Crystal & System & Method & net Bader charge on the adsorbate's original atoms [e] & Work function shift upon adsorption [eV] \\
\hline
SiH2(NHtBu)2 adsorbed on bare Pd(111) & coverage 0.61 per nm², reacted: split into SiC8H20N2 (on Pd) and 2 × H (on Pd), 2 Si-H bonds opened & r2SCAN+rVV10 & 0.83 & -1.18 \\